Calculations on Na3SiTe3 (P2_1/c) with r2SCAN+rVV10 yield an ionisation energy of a hydrogen-like donor of 96.83 meV, an effective donor Bohr radius aD of 7.0 Å and a static relative permittivity εr screening a point charge of 11.3.

With r2SCAN+rVV10, we obtain for Zn3BeTe4 (I-42m) a modulus of rigidity of 29 GPa and an elastic modulus (E) of 73 GPa.

Calculations on wurtzite CdSe (P63mc) with HSE06+D3 yield a magnetic moment per atom of 0.00 Bohr magnetons per atom.

Calculations on the (10-13) face of Mo2Tc2C3 (P6_3/mmc) with DFT (PBEsol) yield a vacuum work function of 4.52 eV.